DFT results

PdZr₂Si₂ in C2/m, no. 12 / r2SCAN meta-GGA / ε″ (interband, 0.5 eV): 62 / ε″ (interband, 0.75 eV): 37 / ε″ (interband, 1 eV): 27 / ε″ (interband, 1.25 eV): 27 / ε″ (interband, 1.5 eV): 25 / ε″ (interband, 2 eV): 21
HoPt2Si in Pnma / r2SCAN meta-GGA / ε″ (interband, 0.5 eV): 36 / ε″ (interband, 0.75 eV): 28 / ε″ (interband, 1 eV): 21 / ε″ (interband, 1.25 eV): 22 / ε″ (interband, 1.5 eV): 20 / ε″ (interband, 2 eV): 21
Ru₂TaMg in P4/mmm, no. 123 / r2SCAN meta-GGA / ε″ (interband, 0.5 eV): 44 / ε″ (interband, 0.75 eV): 20 / ε″ (interband, 1 eV): 13 / ε″ (interband, 1.25 eV): 9.6 / ε″ (interband, 1.5 eV): 8.2 / ε″ (interband, 2 eV): 20
EuFrF₃ in Pm3̄m, no. 221 / r2SCAN meta-GGA / ε″ (interband, 3 eV): 0.29 / ε″ (interband, 5 eV): 0.10
Al₃ZnZr₃ in C2/m, no. 12 / r2SCAN meta-GGA / ε″ (interband, 3 eV): 15 / ε″ (interband, 5 eV): 11
ZrFe4In in F-43m / r2SCAN meta-GGA / ε″ (interband, 3 eV): 15 / ε″ (interband, 5 eV): 8.9
Ir₂SrBaN₂ in P4̄m2, no. 115 / r2SCAN meta-GGA / ε″ (interband, 3 eV): 8.1 / ε″ (interband, 5 eV): 3.5
Ag2ScSn3Se6 in C2/m / r2SCAN meta-GGA / ε″ (interband, 0.5 eV): 22 / ε″ (interband, 0.75 eV): 7.4 / ε″ (interband, 1 eV): 3.7 / ε″ (interband, 1.25 eV): 2.7 / ε″ (interband, 1.5 eV): 4.0 / ε″ (interband, 2 eV): 10
Ba2Zn4Sn3Bi in P-4m2 / r2SCAN meta-GGA / ε″ (interband, 3 eV): 16 / ε″ (interband, 5 eV): 5.9
GaMoTaC in P3̄m1, no. 164 / r2SCAN meta-GGA / ε″ (interband, 3 eV): 20 / ε″ (interband, 5 eV): 7.7
Zn₇Mg₂Sr₃ in R3̄m, no. 166 / r2SCAN meta-GGA / ε″ (interband, 0.5 eV): 106 / ε″ (interband, 0.75 eV): 61 / ε″ (interband, 1 eV): 45 / ε″ (interband, 1.25 eV): 34 / ε″ (interband, 1.5 eV): 20 / ε″ (interband, 2 eV): 11
Ti3C2N in Immm / r2SCAN meta-GGA / ε″ (interband, 3 eV): 14 / ε″ (interband, 5 eV): 11
Zn₂Rh₃W in P4/mmm, no. 123 / r2SCAN meta-GGA / ε″ (interband, 0.5 eV): 52 / ε″ (interband, 0.75 eV): 41 / ε″ (interband, 1 eV): 30 / ε″ (interband, 1.25 eV): 29 / ε″ (interband, 1.5 eV): 27 / ε″ (interband, 2 eV): 25
Sn₂PtPd₉ in P4/mmm, no. 123 / r2SCAN meta-GGA / ε″ (interband, 0.5 eV): 110 / ε″ (interband, 0.75 eV): 58 / ε″ (interband, 1 eV): 53 / ε″ (interband, 1.25 eV): 44 / ε″ (interband, 1.5 eV): 32 / ε″ (interband, 2 eV): 22
Ag₂Yb₃ in P4/mbm, no. 127 / r2SCAN meta-GGA / ε″ (interband, 3 eV): 4.7 / ε″ (interband, 5 eV): 2.2
Ga₄Pt₂CaBa in Amm2, no. 38 / r2SCAN meta-GGA / ε″ (interband, 0.5 eV): 60 / ε″ (interband, 0.75 eV): 42 / ε″ (interband, 1 eV): 29 / ε″ (interband, 1.25 eV): 23 / ε″ (interband, 1.5 eV): 22 / ε″ (interband, 2 eV): 15